single nitrogen atom on the (100) face of tantalum; transition-state theory on PBEsol with r2SCAN+rVV10's prefactor (remark: the same calculation in r2SCAN+rVV10 missed its lab check on barriers); k_hop per path along the easiest direction (T = 25 °C): 1.5e-14 s⁻¹; k_hop per path along the easiest direction (T = 100 °C): 3.6e-09 s⁻¹; k_hop per path along the easiest direction (T = 250 °C): 0.0049 s⁻¹; k_hop per path along the easiest direction (T = 400 °C): 12 s⁻¹
Ir/1T-HfS2 monolayer (single adatom); transition-state theory on r2SCAN+rVV10 (remark: this method missed its lab check on barriers; a lower route may have been missed; the prefactor is assumed, and may be tenfold off); k_hop per path along the easiest direction (T = 25 °C): 150000 s⁻¹; k_hop per path along the easiest direction (T = 100 °C): 6.5e+06 s⁻¹; k_hop per path along the easiest direction (T = 250 °C): 5e+08 s⁻¹; k_hop per path along the easiest direction (T = 400 °C): 6e+09 s⁻¹
single titanium atom on the (111) face of rhodium; transition-state theory on r2SCAN+rVV10 with PBEsol's prefactor (remark: this method missed its lab check on barriers; the slab's magnetism may be an artefact); k_hop per path along the easiest direction (T = 25 °C): 1.6e+07 s⁻¹; k_hop per path along the easiest direction (T = 100 °C): 1.8e+08 s⁻¹; k_hop per path along the easiest direction (T = 250 °C): 3e+09 s⁻¹; k_hop per path along the easiest direction (T = 400 °C): 1.4e+10 s⁻¹
single Ge adatom on the uncovered wurtzite ZnO(10-10) surface; transition-state theory on PBEsol with r2SCAN+rVV10's prefactor (remark: the same calculation in r2SCAN+rVV10 missed its lab check on barriers; the adatom is metastable, as it's lower once it enters or rearranges the surface; the prefactor is assumed, and may be tenfold off; only a scale, as the barrier is under 3 kT); k_hop per path along the easiest direction (T = 400 °C): 1.8e+11 s⁻¹
a single P adatom on Pd(100); transition-state theory on RPBE (remark: the same calculation in r2SCAN+rVV10 missed its lab check on barriers; the program warned about an electronic state; the slab's magnetism may be an artefact; the prefactor is assumed, and may be tenfold off); k_hop per path along the easiest direction (T = 25 °C): 0.027 s⁻¹; k_hop per path along the easiest direction (T = 100 °C): 26 s⁻¹; k_hop per path along the easiest direction (T = 250 °C): 71000 s⁻¹; k_hop per path along the easiest direction (T = 400 °C): 6.1e+06 s⁻¹
single magnesium atom on the (10-10) face of ruthenium; transition-state theory on PBEsol (remark: the same calculation in r2SCAN+rVV10 missed its lab check on barriers; only a scale, as the barrier is under 3 kT); k_hop per path along the easiest direction (T = 250 °C): 3.2e+11 s⁻¹; k_hop per path along the easiest direction (T = 400 °C): 5.8e+11 s⁻¹
single vanadium atom on the (111) face of gold; transition-state theory on r2SCAN+rVV10 (remark: this method missed its lab check on barriers; only a scale, as the barrier is under 3 kT); k_hop per path along the easiest direction (T = 25 °C): 7.8e+11 s⁻¹; k_hop per path along the easiest direction (T = 100 °C): 9.9e+11 s⁻¹; k_hop per path along the easiest direction (T = 250 °C): 1.3e+12 s⁻¹; k_hop per path along the easiest direction (T = 400 °C): 1.5e+12 s⁻¹
a single B adatom on Ti(0001); transition-state theory on RPBE (remark: the same calculation in r2SCAN+rVV10 missed its lab check on barriers; the adatom is metastable, as it's lower once it enters or rearranges the surface; the prefactor is assumed, and may be tenfold off); k_hop per path along the easiest direction (T = 25 °C): 6.9e+08 s⁻¹; k_hop per path along the easiest direction (T = 100 °C): 5.4e+09 s⁻¹; k_hop per path along the easiest direction (T = 250 °C): 6.1e+10 s⁻¹; k_hop per path along the easiest direction (T = 400 °C): 2.5e+11 s⁻¹